First-principles data

FeCu in P4/mmm, No. 123
functional: MACE-MPA-0 (machine-learned potential)
shear modulus (Hill average): 53.85 GPa
Young's modulus (Hill average): 144.2 GPa
elastic constant C11: 265.9 GPa
elastic constant C12: 59.81 GPa
elastic constant C13: 119.8 GPa
elastic constant C33: 208.4 GPa

zincblende Si₀.₅Ge₀.₅ in F4̄3m, No. 216
functional: PBE
shear modulus (Hill average): 56.68 GPa
Young's modulus (Hill average): 136.1 GPa
Poisson's ratio (Hill average): 0.201
longitudinal speed of sound in a polycrystal: 6.298 km/s
transverse speed of sound in a polycrystal: 3.853 km/s
elastic Debye temperature: 452.7 K